First-principles data

[r²SCAN] antipolar orthorhombic (Pbca) Hf0.5Zr0.5O2 doped with 9.38 cat.% Mg, charge-compensated by oxygen vacancies on 4.69% of the O sites, stress-free, one quasi-random Zr15Hf14Mg3O61 cell (remark: not checked against measurements): energy relative to the polar orthorhombic Pca2_1 phase = -12.0 meV per formula unit
[r2SCAN+rVV10] hydrogenated amorphous silicon (a-Si:H) containing 10% hydrogen (H12Si108 supercell), reaction Si-Si + H2O → Si-OH + H-Si of one molecule with one Si-Si bond, at one 2.43 Å bond picked for a low transition state and for a low product, with the attacked Si bonded to 4 Si, and the leaving Si to 4 Si at angles of 62°, 91° and 119° to the bond (remark: barely checked against measurements; a learned potential made the glass; probably about 0.2 eV too low, to judge by coupled cluster on molecules; the highest of 2 saddles): barrier height from the molecule's lowest-energy configuration adjacent to the bond = 0.54 eV
[optB88-vdW//rev-vdW-DF2] the reaction COH* → CO* + H* on Si-terminated TaSi2(10-12) (remark: the same calculation in rev-vdW-DF2 missed its lab check): transition-state energy relative to the adsorbed reactant = 0.48 eV
[r2SCAN+rVV10] Zr in place of Nb at the 180° domain wall on (11-20) in R3c LiNbO3, the Y wall, charge -1, defect at (0.5, 0.5, 0.5) of the non-polar parent's rhombohedral cell, one defect per 82 Å² of wall (remark: not checked against measurements): ΔE‡ for motion of the undefected domain wall, same area of wall = 0.212 eV
[r2SCAN+rVV10] substrate-free HfO2 film 6 cation layers thick, cut parallel to the (-111) plane of the monoclinic P21/c crystal, bare, doped with 1 Si for Hf per 44 Å² cell, dopants in the outermost cation layer (remark: not checked against measurements): solution energy with α-cristobalite consumed and monoclinic HfO2 released = 1.028 eV per Si, doping-induced shift of the dopant-side vacuum level relative to the far-side vacuum level = 0.76 eV
[r2SCAN+rVV10] atomic oxygen adsorbed on the GaAs(110) surface with one OH on each topmost Ga atom and one H on each topmost As atom, coverage 0.74 per nm² (remark: the surface is metastable, as it has a lower form; at best metastable, as a reacted form is lower in r2SCAN+rVV10; a bond of the surface opens): deformation energy of the substrate = 1.07 eV, interaction energy (E_int) of the distorted fragments, adsorbate and surface = -5.50 eV, nonlocal correlation contribution to the adsorption energy (dispersion) = -0.09 eV, ZPE change on adsorption = 0.08 eV, largest harmonic wavenumber of the adsorbed species = 796 cm^-1
[ωB97X-D3(BJ)] gaseous TaBr⁻, quartet, anion of: tantalum monobromide: zero point energy (ZPE) = 0.012 eV, ω_e = 188 cm^-1
[B2GP-PLYP-D3(BJ)//ωB97X-D3(BJ)] gaseous WCl4(OH), name: tetrachloro(hydroxo)tungsten (remark: not checked against measurements): VIE = 8.42 eV, IE_ad = 8.16 eV, EA_vert = 2.74 eV, adiabatic EA = 3.03 eV, E(neutral) − E(anion) at the anion's equilibrium geometry = 3.30 eV
[r2SCAN+rVV10//rev-vdW-DF2] AlH2Cl(a) → AlH2(a) + Cl(a) on the W(110) facet (remark: this method puts whole depositions too far uphill): reaction energy relative to isolated adsorbed species, without coadsorbate interactions = 0.04 eV
[r2SCAN-D4//ωB97X-D3(BJ)] gas-phase dissociative electron attachment e⁻ + SeH(OtBu) → SeH⁻ + OtBu (remark: not checked against measurements): 0 K thermochemical limit for the reaction = -0.06 eV
[r2SCAN on r2SCAN+rVV10 geometries] pristine rhodium (111) substrate, intact adsorbed C2H4, coverage 1.01 per nm²: work function of the adsorbate-covered surface = 4.68 eV
[r2SCAN+rVV10] α-cristobalite SiO2(101) with 4.9 Si-CH3 per nm², etch step (*O)3Si(CH3) + HF(g) → (*O)3SiF + CH4(g) (HF replacing CH3), 1.63 nm² cell: new silicon–fluorine bond length in the product = 1.58 Å
[r²SCAN] [11-2] symmetric tilt Σ33(714) GB in body-centred cubic Ta (remark: not checked against measurements; may depend on the cell's size): ideal work of separation = 4.17 J m⁻²
[ωB97M-V//r2SCAN+rVV10] bulk AlF3 (space group R-3c), etch reaction AlF3(s) + 2 CH3SH(g) → AlF(SCH3)2(g) + 2 HF(g) (remark: only r2SCAN+rVV10 has a lab check's verdict): total reaction energy per atom removed = 4.77 eV
[r²SCAN] platinum (Pt) (space group Fm-3m), Sn_Pt at the (111) CTB (remark: not checked against measurements): segregation energy at the site closest to the fault plane (negative = bound) = -0.053 eV, minimum segregation energy among sites near the fault, negative if attractive = -0.062 eV
[HSE06] substitutional Sn on the W site next to Se vacancy in freestanding 2H-WSe2 monolayer (remark: a lower bound, as the guest's own compounds aren't counted; not checked against measurements): E^f[D^0] at the W-rich limit, with α-Sn as the Sn reservoir = 5.26 eV, E^f[D^0] at the Se-rich limit, with α-Sn as the Sn reservoir = 4.29 eV
[RPBE//rev-vdW-DF2] reaction 3 Ir(CH2CHCH2)(CO)3(g) + SiH2Cl2(g) → Ir3Si(s) + 3/2 CH3CHCH2(g) + 3/2 CH2CCH2(g) + 9 CO(g) + 2 HCl(g) (remark: this method missed its lab check, putting depositions too far uphill): reaction energy (electronic) = 6.47 eV, free energy of reaction, ΔG_r, at 200 °C and a partial pressure of 1 bar for each gas = -0.94 eV, free energy of reaction, ΔG_r, at 300 °C and a partial pressure of 1 bar for each gas = -2.34 eV, free energy of reaction, ΔG_r, at 400 °C and a partial pressure of 1 bar for each gas = -3.72 eV
[LDA] antipolar orthorhombic (Pbca) ZrO2 doped with 6.25 cat.% Y, charge-compensated by oxygen vacancies on 1.56% of the O sites, clamped to the polar phase's (001) plane at -3% biaxial strain, in its own lowest orientation, one quasi-random Zr30Y2O63 cell (remark: not checked against measurements): energy above the polar Pca2_1 film = -80.8 meV per formula unit
[HSE06 + transition-state theory with a kT/h prefactor] threefold-coordinated Si atom with one dangling bond and three Si neighbours, near the interface between HfO2 and Si(001), 0.6 Å into the Si from interface 1, the upper (001) face of Si against HfO2, total charge 0, reaction: Si• + H2 → Si-H + H (remark: one path at one site in one model; the released atom ends up bonded, not free; this method missed its lab check): lg(k_f/s⁻¹), ZPE-corrected, at 125 °C = 1.9, lg(k_f/s⁻¹), ZPE-corrected, at 400 °C = 6.6, log10(k_reverse [s⁻¹]) at 125 °C, incl. ZPE = 5.1, log10(k_reverse [s⁻¹]) at 400 °C, incl. ZPE = 8.5
[LDA] Sr-doped rutile TiO2 with 1 Sr replacing Ti and 1 O vacancy per 16 formula units, lowest arrangement found, stress-free, space group Cm, the ideal rutile cell's axes a ≤ b (remark: not checked against measurements; the rutile cell is partly reconstructed; the rutile cell can't hold a distortion that may lower it; undoped rutile TiO2 comes out much too soft; includes local shifts around the defects): average polar displacement of Ti along a = 0.007 Å, mean polar displacement Δ_Ti along b = 0.007 Å, mean polar off-centring of titanium along the c axis = 0.045 Å
[r²SCAN] InGaZnO4 quenched into the amorphous state at 270 K ps⁻¹, In atom (neighbours O at 2.12, 2.18, 2.20, 2.21 and 2.32 Å; nearest metal Ga at 3.02 Å; 3.52 Å from the defect) at an O vacancy holding one H (charge 0; as H on metal; the missing O was bonded to 2 In and 2 Zn; nearest metals Zn at 1.9 Å, In at 2.0 Å, In at 2.5 Å, Zn at 2.8 Å and In at 3.5 Å) (remark: not checked against measurements; a learned potential made the glass; this method's Ga and In couplings were 30 to 70% too small in two measured radicals; the isotropic part lacks core polarization; this form is never the stable one in HSE06): ¹¹⁵In isotropic hyperfine coupling constant = 213 MHz, ¹¹⁵In A-tensor principal value (smallest by absolute value) = 172 MHz, intermediate-magnitude principal value of the ¹¹⁵In hyperfine tensor = 177 MHz, ¹¹⁵In A-tensor principal value (largest by absolute value) = 291 MHz
[PBEsol] rhodium silicide (RhSi) (space group Pnma), randomly distributed Si_Rh substitutional defects, 3.0 per 100 lattice sites, or 6% of the Rh sites (remark: a cell changed shape, which a film might not allow): typical nearest-neighbour Rh–Rh separation = 2.81 Å, typical nearest-neighbor distance from Rh to Si = 2.38 Å, typical nearest-neighbour Si–Si separation = 2.66 Å
[r²SCAN] amorphous phase of In-Ga-Zn-O with 2:3:1 cation stoichiometry, O atom (bonded to 3 In and 1 Zn; 2.81 Å from the defect) at an O vacancy holding two H (charge 0; as two H on metals; the missing O was bonded to 2 In, 1 Ga and 1 Zn; nearest metals In at 1.8 Å, Ga at 2.1 Å, Zn at 2.4 Å, In at 2.4 Å and In at 3.4 Å) (remark: not checked against measurements; a learned potential made the glass; with the core hole its sign may differ): ΔE_B(O 1s, initial state) with respect to the pristine-film O average = 0.01 eV, O 1s binding energy shift without final-state effects, relative to the same atom in the absence of the defect = 0.22 eV
[r²SCAN] amorphous In-Ga-Zn oxide (In:Ga:Zn = 2:2:1), O atom (bonded to 1 In, 1 Ga and 1 Zn; 3.41 Å from the defect) at interstitial H (charge +1; as a hydroxyl; nearest metals Ga at 2.2 Å, Ga at 2.5 Å, Ga at 2.7 Å, In at 2.8 Å and Ga at 3.3 Å) (remark: such values missed their lab check; a learned potential made the glass): C_Q (e²qQ/h) of ¹⁷O = 5.14 MHz, asymmetry η_Q of the quadrupole coupling tensor = 0.79